RhO(hfac)* dissociation to RhO* + hfac* on the (211) face of rhodium, hfac: hexafluoroacetylacetonate by optB88-vdW//rev-vdW-DF2 (remark: the same calculation in rev-vdW-DF2 missed its lab check; the barrier may be too low, as DFT didn't follow the whole path; the saddle is mainly another motion than the bond's breaking) => energy barrier for the surface reaction from the adsorbed initial state 0.60 eV
In2O3 (amorphous), O atom (bonded to 4 In; 2.99 Å from the defect) at interstitial H (charge -1; as H on metal; nearest metals In at 1.9 Å, In at 2.0 Å, In at 2.8 Å, In at 2.8 Å and In at 3.3 Å) by HSE06 on r2SCAN geometries (remark: such values missed their lab check; a learned potential made the glass; usually not the lowest form at this charge) => electric quadrupole coupling constant C_Q of the O-17 nucleus 1.31 MHz
Cu3Pd (Pm-3m), (001) APB, fault vector 1/2[110] by DFT-r2SCAN (remark: rough) => excess volume per unit fault area, ΔV/A -0.03 Å
InGaZnO4 (indium gallium zinc oxide) (P2/m), N_i center, Ga and Zn ordered in rows, charge +1, spin 1, about Cs symmetry, nucleus: O with 1 Zn at 2.00 Å and 3 In at 2.14 to 2.17 Å, 2.84 Å from the atom with the most spin, mean of 2 alike by DFT-HSE06 (remark: this charge is never the stable one) => integrated p spin density inside the atomic PAW sphere 0.022 electrons
AlMe3 adsorbed on hydroxylated bixbyite Y2O3(111), with 3.1 bridging OH per nm², adsorbed as the whole molecule, 0.52 per square nanometre by r2SCAN+rVV10 => Bader net charge on the adsorbed molecule or its fragments -0.01 e, adsorption-induced change in vacuum level, ΔE_vac 0.47 eV
decomposition step of surface-bound cyclic CH(O)CHCH2CH2CHCH to cyclic CH(O)CHCH2CHCHCH plus adsorbed H on Ir(111) by rev-vdW-DF2 (remark: not checked against measurements) => surface reaction energy ΔE, each adsorbate in its own cell -0.71 eV
TaSi2 (tantalum disilicide) (P6222), copper diffusing by the vacancy mechanism, occupying the Ta lattice site, associated with a missing Ta atom by PBEsol on r2SCAN geometries (remark: the same calculation in r2SCAN missed its lab check; an upper bound) => diffusion activation energy at constant vacancy concentration 5.26 eV
polar orthorhombic (Pca21) HfO2, in-plane cell vectors of the polar phase's (101) plane scaled by +2% biaxial strain, own orientation of lowest energy by r2SCAN+rVV10 => average effective coordination number of Hf 6.7, mean bond length around Hf 2.143 Å, average effective coordination number of O 3.4, mean bond length around O 2.143 Å